Formula	System	Functional	Remark	Result
atomic N adsorbed on chlorinated α-Al2O3(0001), with 5.1 terminal Cl and 5.1 bridging OH per nm²	coverage 0.73 per nm²	r2SCAN+rVV10	at best metastable, as a reacted form is lower in r2SCAN+rVV10	shortest hydrogen bond (O-H···N, from the surface's H to the acceptor) 2.02 Å
pyridine adsorbed on AlN(10-10), with one F on each top Al and one H on each top N	coverage 1.08 per nm², intact	r2SCAN+rVV10	-	shortest hydrogen bond (N-H···N, from the surface's H to the acceptor) 1.83 Å
Zr(NMe2)4 adsorbed on β-Si3N4(0001) with 6.0 OH and 6.0 NH per nm²	coverage 0.67 per nm², intact	r2SCAN+rVV10	the surface is metastable, as it has a lower form; at best metastable, as a reacted form is lower in r2SCAN+rVV10	shortest hydrogen bond (O-H···N, from the surface's H to the acceptor) 1.72 Å; largest change in Zr-N bond length on adsorption -0.036 Å; largest change in C-N bond length on adsorption 0.019 Å
NH2 on F/H-terminated GaN(10-10) (one F atop every surface Ga, one H atop every surface N)	coverage 1.01 per nm², intact	r2SCAN+rVV10	-	shortest hydrogen bond (N-H···N, from the surface's H to the acceptor) 2.28 Å; largest change in N-H bond length on adsorption -0.002 Å
aniline adsorbed on α-cristobalite SiO2(101) with 4.9 Si-H per nm²	coverage 0.61 per nm², intact	r2SCAN+rVV10	-	shortest hydrogen bond (N-H···O, from the adsorbate's H to the acceptor) 2.24 Å